Computed values

PH2(ads) → PH(ads) + H(ads) on the Rh(100) surface was studied in harmonic transition-state theory on RPBE//rev-vdW-DF2 (remark: the saddle is mainly another motion than the bond's breaking), where its log10(kf/s⁻¹) at 200 °C equals 12.0, its log10(kf/s⁻¹) at 300 °C equals 12.1, its log10(kf/s⁻¹) at 400 °C equals 12.1 and its log10 of the reverse rate coefficient in s⁻¹ per surface site at 300 °C, for unit coverages of the reacting species equals 0.2.
Within harmonic transition-state theory on r²SCAN+rVV10//rev-vdW-DF2, the reaction Ru(cymene)(tmm)* → Ru(cyclo[C(C(CH3)2)CHCHC(CH3)CHCH])(tmm)* + H* on Ru(0001) precovered with 10.1 H per nm² (1.59 nm² cell, cymene: p-cymene, tmm: trimethylenemethane) (remark: the same calculation in rev-vdW-DF2 missed its lab check on clean surfaces' barriers; the search may have missed a lower arrangement of the layer; may be too fast, as any rise to the separated fragments isn't counted) is found to have a log10(kf/s⁻¹) at 200 °C of 12.1, a log10(kf/s⁻¹) at 300 °C of 12.2 and a log10(kf/s⁻¹) at 400 °C of 12.3.
Within harmonic transition-state theory on optB88-vdW//rev-vdW-DF2, the reaction N2H4* → NH2NH* + H* on Mo(110) precovered with 1.1 PhMe per nm² (1.75 nm² cell) (remark: the same calculation in rev-vdW-DF2 missed its lab check on clean surfaces' barriers) is found to have a log10(kf/s⁻¹) at 200 °C of 8.6, a log10(kf/s⁻¹) at 300 °C of 9.4, a log10(kf/s⁻¹) at 400 °C of 9.9 and a log10 of the reverse rate coefficient in s⁻¹ per surface site at 300 °C, for unit coverages of the reacting species of -2.9.